Computed values

* F on O's site in amorphous In-Ga oxide (In:Ga = 1:1), at an O site originally bonded to Ga at 1.84 Å, Ga at 1.86 Å, In at 2.08 Å: DFT-HSE06 (remark: a learned potential made the glass; not checked against measurements; one site in one model; includes a lasting rearrangement of the glass) (+/-) thermodynamic transition level below the conduction band edge -1.27 eV
* diamond cubic Si [Fd-3m], interstitial Fe next to interstitial H, charge 0, spin 3/2, about Cs symmetry, nucleus: Si with 3 Si at 2.36 to 2.42 Å and 1 Fe at 2.44 Å, 2.44 Å from the atom with the most spin: DFT-HSE06 (remark: the isotropic part lacks core polarization) Si-29 contact hyperfine constant -19.2 MHz, b(²⁹Si) (A∥ = a + 2b) -4.54 MHz
* freestanding HfO$_{2}$ membrane with (210) faces and 8 cation layers, derived from the antipolar orthorhombic Pbca polymorph, Miller indices referred to a 10.0 × 5.2 × 5.0 Å cell, clean surface: PBEsol on r²SCAN+rVV10 geometries (remark: not checked against measurements) specific surface energy (mean of both faces) 1.7 J/m2, energy difference E − E$_{m}$ (m: bulk monoclinic P21/c phase) 514.4 meV per cation, parent-crystal ΔE vs. bulk monoclinic (P21/c) 42.3 meV per cation, magnitude of the vacuum-level offset between the two faces 0.00 eV
* gaseous PtI, name: platinum monoiodide: ωB97X-D3(BJ) Pt–I interatomic distance 2.487 Å
* pseudomorphic Zn/V(100): r²SCAN+rVV10 (remark: this method missed its lab check on wetting; the slab's magnetism may be an artefact) differential formation energy per atom of monolayer 1, unstrained bulk metal reference (wetting if negative) -0.70 eV, energy change per atom on transferring metal from its unstrained bulk to monolayer 2 -0.10 eV, energy change per atom on transferring metal from its unstrained bulk to monolayer 3 0.08 eV, surface energy change Δγ at 1 ML, with the film metal referenced to its bulk -1.26 J/m2, monolayer binding energy per adatom, relative to atoms in vacuum, for the first ML (> 0 if bound) 2.38 eV, overlayer-to-subsurface energy difference per atom, E$_{sub}$ − E$_{surf}$, for the first ML capped by one substrate layer 0.81 eV
* cubic NbN (niobium nitride) [Fm$\bar{3}$m], sheared along [11$\bar{2}$] on (111), cell otherwise free to relax: DFT-r2SCAN (remark: in r2SCAN the structure is unstable, or nearly so, even before it's strained) ΔV/V$_{0}$ at shear strain γ = 1.4% 0.0 %, ΔV/V$_{0}$ at shear strain γ = 3.5% 0.0 %, ΔV/V$_{0}$ at shear strain γ = 7% 0.2 %, ΔV/V$_{0}$ at shear strain γ = 8.8% 0.3 %, ΔV/V$_{0}$ at shear strain γ = 9.4% 0.3 %, ΔV/V$_{0}$ at shear strain γ = 10.5% 0.4 %
* fragmentation of gaseous ZnCl(NC$_{4}$H$_{8}$) into ZnCl and NC$_{4}$H$_{8}$⁻ upon electron capture, ligand: pyrrolidino: B2GP-PLYP-D3(BJ)//ωB97X-D3(BJ) (remark: not checked against measurements) thermochemical threshold at 0 K 2.31 eV
* acac ligand loss from Al(acac)* to give Al* + acac* on Mo(111), acac: acetylacetonate: rev-vdW-DF2 (remark: this method missed its lab check; DFT didn't follow the whole path) activation barrier relative to the adsorbed reactant 0.89 eV